RPBE gives an isolated Mo adatom on Al(111) whose top layer contains Pt at a fraction of 1/4 (remark: not checked against measurements; the search for paths was incomplete; a lower site may have been missed; the adatom is metastable, as it's lower once it enters or rearranges the surface; it may sink or react before it hops; a saddle lies slightly off the traced path; the added element's arrangement is assumed) an E_exch, barrier for swapping with a top-layer atom of 0.084 eV.